DFT results

Formula & Space group & Case & Method & Remark & Surface formation energy [J m-2] \\
\hline
Pt2ZrSn & Fm-3m, cubic & (111) face & r²SCAN & - & 0.99 \\
CsRu2P2 & I4/mmm, tetragonal & (001) face, alternate slab termination & GGA-PBE & - & 0.51 \\
CeRe2 & Fd-3m, cubic & (111) face, alternate slab termination & GGA-PBE & - & 1.92 \\
HfNF & Fdd2 & (111) surface & r²SCAN & - & 1.05 \\
Na3RhF6 & P21/c, monoclinic & (001) face & r2SCAN+rVV10 & - & 0.66 \\
CsBaInTe3 & Cmcm, orthorhombic & (130) face & r2SCAN+rVV10 & - & 0.27 \\
CsCu2S2 & I4/mmm, tetragonal & (112) face & GGA-PBE & - & 0.27 \\
PbHfO4 & P-421m, tetragonal & (111) face & r2SCAN+rVV10 & may be polar & 1.56 \\
Zr11Te8 & C2/m, monoclinic & (001) face & r2SCAN+rVV10 & - & 0.47 \\
Na2BaTe2 & P-3m1 & (01-11) surface & r2SCAN+rVV10 & - & 0.33 \\
Ti2Ta & I4/mmm, tetragonal & (110) face & GGA-PBE & - & 2.00 \\
Mg2Ga & I4/mcm, tetragonal & (112) face & r²SCAN & - & 0.76 \\
BaCd2P2 & P-3m1, trigonal & (10-12) face & r2SCAN+rVV10 & - & 0.76 \\
Ac2Ru & I4/mcm, tetragonal & (211) face & GGA-PBE & perhaps lowered by a distortion & 0.34 \\
CaBe2Ge2-type BaPt2As2 & - & (113) face & r²SCAN & - & 0.58 \\
ScZr3 & Pm-3m, cubic & (111) face & GGA-PBE & - & 1.40 \\
YNi2B2C & I4/mmm & (110) surface, no spin & r²SCAN & - & 1.89 \\
Pd8P & P4/nmm & (001) surface, another cut & r²SCAN & - & 1.58 \\
Ba2AgAu & Amm2, orthorhombic & (001) face & r²SCAN & - & 0.34 \\
SrAu2Si2 & I4/mmm & (101) surface & GGA-PBE & - & 0.77 \\
TlPb2F7 & C2/m, monoclinic & (001) face & r2SCAN+rVV10 & - & 0.52 \\
Th3Si2 & P4/mbm & (100) surface & r²SCAN & - & 1.52 \\
DyIr3B2 & P6/mmm, hexagonal & (10-11) face & r²SCAN & - & 1.98 \\
Ca2Ir2I & P-6m2, hexagonal & (0001) face, alternate slab termination & r²SCAN & - & 0.57 \\